DFT results

formula	symmetry	method	result
In$_{3}$Na$_{2}$TiO$_{6}$	C2/m	PBEsol+DMFT	largest long-lived d-shell local moment in the paramagnetic state 0.948 Bohr magnetons; highest instantaneous on-site magnetic moment of the d electrons 1.620 Bohr magnetons; mass enhancement m*/m 2.658
MgGa$_{2}$S$_{2}$Se$_{2}$	P1	HSE	calculated E$_{g}$^dir 3.258 eV; modulus of rigidity (Hill average) 21.92 GPa; Hill Young's modulus E$_{H}$ 55.36 GPa; ν$_{H}$ 0.262; v$_{L}$ (polycrystal) 4.236 km/s; transverse elastic wave velocity in the polycrystal 2.404 km/s